With r²SCAN+rVV10, we obtain for Ba2Ag3InSb4 (P-4m2) a Ba 5d partial density of states at the Fermi level per eV per Ba atom of 0.13, an Ag 4d partial density of states at the Fermi level per eV per Ag atom of 0.035, an In 5s partial density of states at the Fermi level per eV per In atom of 0.23, an In 5p partial density of states at the Fermi level per eV per In atom of 0.18, a Sb 5s partial density of states at the Fermi level per eV per Sb atom of 0.039 and a Sb 5p partial density of states at the Fermi level per eV per Sb atom of 0.27.
With DFT (r2SCAN), we obtain for Sc3N2S (P-3m1) a Sc 3d partial density of states at the Fermi level per eV per Sc atom of 0.35, a N 2p partial density of states at the Fermi level per eV per N atom of 0.028 and a S 3p partial density of states at the Fermi level per eV per S atom of 0.039.
Calculations on Sc3Sb2S (P-3m1) with DFT (r2SCAN) yield a Sc 3d partial density of states at the Fermi level per eV per Sc atom of 0.51, a Sb 5s partial density of states at the Fermi level per eV per Sb atom of 0.005, a Sb 5p partial density of states at the Fermi level per eV per Sb atom of 0.094 and a S 3p partial density of states at the Fermi level per eV per S atom of 0.040.
Calculations on SrPdCu2Ga (Imm2) with DFT (r2SCAN) yield a Sr 4d partial density of states at the Fermi level per eV per Sr atom of 0.57, a Pd 4d partial density of states at the Fermi level per eV per Pd atom of 0.29, a Cu 3d partial density of states at the Fermi level per eV per Cu atom of 0.11, a Ga 4s partial density of states at the Fermi level per eV per Ga atom of 0.085 and a Ga 4p partial density of states at the Fermi level per eV per Ga atom of 0.77.
Calculations on TbRhZn (Pnma) with DFT (r2SCAN) yield a Tb 5d partial density of states at the Fermi level per eV per Tb atom of 0.55, a Rh 4d partial density of states at the Fermi level per eV per Rh atom of 0.28 and a Zn 3d partial density of states at the Fermi level per eV per Zn atom of 0.008.
Calculations on Mg2AgSn2 (Cmmm) with DFT (r2SCAN) yield an Ag 4d partial density of states at the Fermi level per eV per Ag atom of 0.029, a Sn 5s partial density of states at the Fermi level per eV per Sn atom of 0.093 and a Sn 5p partial density of states at the Fermi level per eV per Sn atom of 0.47.
With DFT (r2SCAN), we obtain for Rh3PdIn4 (R-3m) a Rh 4d partial density of states at the Fermi level per eV per Rh atom of 1.08, a Pd 4d partial density of states at the Fermi level per eV per Pd atom of 0.58, an In 5s partial density of states at the Fermi level per eV per In atom of 0.050 and an In 5p partial density of states at the Fermi level per eV per In atom of 0.37.
With DFT (r2SCAN), we obtain for Mg6In2Ga (C2/m) an In 5s partial density of states at the Fermi level per eV per In atom of 0.10, an In 5p partial density of states at the Fermi level per eV per In atom of 0.43, a Ga 4s partial density of states at the Fermi level per eV per Ga atom of 0.074 and a Ga 4p partial density of states at the Fermi level per eV per Ga atom of 0.65.
With DFT (r2SCAN), we obtain for LaY3Pd4 (Pm) a La 5d partial density of states at the Fermi level per eV per La atom of 0.96, a La 4f partial density of states at the Fermi level per eV per La atom of 0.093, an Y 4d partial density of states at the Fermi level per eV per Y atom of 0.84 and a Pd 4d partial density of states at the Fermi level per eV per Pd atom of 0.10.
Calculations on palladium monoselenide (R3m) with DFT (r2SCAN) yield a Pd 4d partial density of states at the Fermi level per eV per Pd atom of 0.36 and a Se 4p partial density of states at the Fermi level per eV per Se atom of 0.43.
With DFT (r2SCAN), we obtain for Ca2MnIr3Ga4 (P-4m2) a Ca 3d partial density of states at the Fermi level per eV per Ca atom of 0.27, a Mn 3d partial density of states at the Fermi level per eV per Mn atom of 0.55, an Ir 5d partial density of states at the Fermi level per eV per Ir atom of 0.45, a Ga 4s partial density of states at the Fermi level per eV per Ga atom of 0.061 and a Ga 4p partial density of states at the Fermi level per eV per Ga atom of 0.37.
With DFT (r2SCAN), we obtain for Ta2Nb2Rh (I4/mmm) a Ta 5d partial density of states at the Fermi level per eV per Ta atom of 0.51, a Nb 4d partial density of states at the Fermi level per eV per Nb atom of 0.57 and a Rh 4d partial density of states at the Fermi level per eV per Rh atom of 0.42.